DFT results

Q: What does PBEsol give for orthorhombic HfSn₂GeO₈ (Immm, orthorhombic)?
A: The a-axis lattice constant is 6.276 Å, the cell length b is 6.634 Å and the lattice parameter c is 6.682 Å.

Task: estimate the PBE+D3(BJ) result for monoclinic ordered MoS₁.₂₅Se₀.₇₅ (Pm, monoclinic).
Answer: cell volume per atom 18 Å³ per atom

Q: What does PET-MAD-S 1.6 (machine-learned potential) give for orthorhombic ordered Ta₀.₅Nb₀.₅As (Imm2, orthorhombic)?
A: The bulk modulus is 155 GPa.

Q: What does PET-OMat-S+D3(BJ) (machine-learned potential) give for a neutral tantalum vacancy in orthorhombic ordered Ta₀.₅Nb₀.₅P (Imm2, orthorhombic) (36 atoms per supercell, pure elements as reference)?
A: The formation energy is 4.2 eV.

Task: estimate the HSE06@PBE result for Na substituting for K in KO3Br (R3m) (1 in 7).
Answer: calculated largest energy gap near the Fermi level 5.012 eV and calculated HOMO-LUMO gap 5.012 eV

Q: What does WC give for a (001)-oriented film of tin (thickness ~9 Å, Bi replacing the outermost Sn atoms) (remark: doubtful)?
A: The workfunction is 3.9 eV.

Q: What does LAK give for the (11-20) surface of In2NP (P3m1) (7.8 Å film)?
A: The valence band maximum below the vacuum level is 5.5 eV.

Q: What does TPSS give for monoclinic Zr₂TiPdSi₄ (Pm, monoclinic)?
A: The electronic density of states near the Fermi level (within about 0.4 eV) is 0.436 states/eV per atom.